Computed values

| compound | space group | system | theory | remark | result |
|---|---|---|---|---|---|
| HfZr2TiO8 | No. 6 | +0.5% uniaxial strain along [001] | PET-MAD-S 1.6 (machine-learned potential) | - | elastic strain energy 0.052 meV per atom; axial stress under uniaxial loading (tensile positive) 0.177 GPa |
| alpha-B | R-3m | +1.2% shear strain between [1-100] and [0001] | CHGNet 0.3.0 (machine-learned potential) | - | elastic strain energy 0.349 meV per atom; shear stress component 1.411 GPa |
| VP2O7 | No. 14 | -2.4% biaxial strain in the (001) plane | PET-OMat-S (machine-learned potential) | - | elastic strain energy 4.717 meV per atom; half-trace of the in-plane stress tensor (compression negative) -2.275 GPa |
| MgZn4O5 | C2/m | +2.25% uniaxial strain along [001], other dimensions held | PET-OMAD-S (machine-learned potential) | - | elastic strain energy 4.350 meV per atom; axial stress under uniaxial loading (tensile positive) 6.352 GPa |
| Zn3PBi | Pmm2 | +1.6% biaxial strain in the (001) plane | PBEsol | doubtful | elastic strain energy 1.574 meV per atom |
| trirutile-type Li2TiF6 | - | -1.5% uniaxial strain along [100], other dimensions held | SevenNet-l3i5 (machine-learned potential) | - | elastic strain energy 0.644 meV per atom; axial stress under uniaxial loading (tensile positive) -1.237 GPa |
| Hf4CN2 | No. 67 | -1.6% biaxial strain in the (001) plane | SevenNet-0 (machine-learned potential) | - | elastic strain energy 7.030 meV per atom; half-trace of the in-plane stress tensor (compression negative) -5.206 GPa |
| 4H-SnS2 | - | -1.6% biaxial strain in the (0001) plane | PBE+D3(BJ) | - | elastic strain energy 5.595 meV per atom; half-trace of the in-plane stress tensor (compression negative) -2.537 GPa |